Calculated properties

Task: estimate the DFT-r2SCAN result for a neutral Va_Cu center in Ti4CuAg (space group P4/mmm) (Cu-rich).
Answer: formation energy 1.3 eV

Task: estimate the DFT-r2SCAN result for Ba16MnHf7O32 (space group P4/mmm).
Answer: K_0 118 GPa

Q: What does r2SCAN+U+rVV10 give for GdCrO3 (space group Pnma)?
A: The shear elastic modulus is 103 GPa and the Young's modulus (Y) is 266 GPa.

Task: estimate the DFT-r2SCAN result for TmRhSb (space group Pnma) (remark: 4f moments left out).
Answer: net spin moment 0.0 Bohr magnetons per atom

Task: estimate the DFT-r2SCAN result for Co2CuGe2 (space group Pnma).
Answer: ρ 8.47 g/cc, decomposition energy (negative if stable) 127 meV/atom, cohesive energy of the solid 4.18 eV/atom and N(E_F) 0.44 per eV per atom

Q: What does DFT-r2SCAN give for Cd11V(CN2)12(3 3 -1) (space group C2/m)?
A: The E_vac − E_VBM is 3.6 eV.

Q: What does DFT-r2SCAN give for the (001) surface of YPt5As (space group P4/mmm)?
A: The E_ads of CO (r2SCAN) is -1.57 eV.

Q: What does r2SCAN+rVV10 give for ordered BeGe0.5Si0.5N2 (space group I-4)?
A: The electron density-of-states effective mass is 0.64 m_e, the DOS effective mass m_d* for holes is 2.66 m_e, the smallest splitting between the lowest and next conduction bands near the conduction band minimum is 0.00 eV, the smallest principal value of the conduction-band effective mass tensor is 0.31 m_e, the largest principal value of the conduction-band effective mass tensor is 0.45 m_e and the splitting between the spin-up and spin-down conduction band minima is 0.00 eV.

Task: estimate the BEEF-vdW, on RPBE's structures result for Zr4BN2(3 1 -1) (space group C2/m) (slab: large).
Answer: CO adsorption energy (BEEF-vdW) -3.11 eV

Q: What does DFT-r2SCAN give for TaV2C (space group P4/nmm)?
A: The ρ is 9.72 g/cc, the decomposition energy (negative if stable) is 73 meV/atom, the cohesive energy of the solid is 6.65 eV/atom and the N(E_F) is 0.56 per eV per atom.

Q: What does r2SCAN+rVV10 give for NaUCl6 (space group R3)?
A: The sliding energy barrier is 1.27 meV/Å² and the sliding energy barrier (higher value if there are two interlayer gaps) is 1.27 meV/Å².

Task: estimate the DFT-r2SCAN result for rock-salt dysprosium monosulfide(1 0 0).
Answer: γ_surf 0.7 J m-2